formula, space group, case, functional, remark, result
V2K2HF3Cl4, "Fmmm, #69", -, DFT (PBEsol), -, magnetic moment per atom 0.3 μB per atom
RuCo2Al, Fm-3m, "(110) surface, 4.1 Å film", r2SCAN meta-GGA, doubtful, specific surface energy 2.3 J/m^2